Q: What does r²SCAN give for an intermetallic SrPdIn4(112) slab (Cmcm)?
A: The surface energy per unit area is 0.72 J m-2.